First-principles data

r²SCAN gives cation-deficient wurtzite ZnO with 4.17% of cation sites vacant to compensate Sn on 4.17% of cation sites (zero stress, single Zn44Sn2O48 SQS, monodomain state) (remark: not checked against measurements) a C11 of 184 GPa, a C12 of 114 GPa, a C13 of 94 GPa, a C33 of 164 GPa and a C44 of 38 GPa. HSE predicts that Pca2_1 ZrO2:Sn with 3.12% Sn on the cation sublattice and 1.56% uncompensated O vacancies on the O sublattice (fully relaxed (zero stress), one Zr31SnO63 SQS realization, single ferroelectric domain, Voigt axes 1 ∥ long lattice vector and 3 ∥ P counted from fluorite) (remark: not checked against measurements) has a C11 of 333 GPa, a C22 of 379 GPa, a C33 of 377 GPa, a C23 of 123 GPa, a C13 of 92 GPa and a C12 of 122 GPa.